Computed values

Calculations on orthorhombic BaO₆SrTi₂ (Pmm2) with rigid-ion Morse (force field) (remark: doubtful) yield a volume of 12.4 Å³/atom.
With r2SCAN+D3(BJ), we obtain for C (Fd-3m) (-1.5% uniaxial strain along [110], other dimensions held) (remark: without LO-TO splitting) a highest zone-center phonon of 1372 cm-1. As measured, unstrained C (diamond, Fd-3m) has a highest zone-centre phonon of 1332 cm⁻¹ (single crystal, Raman).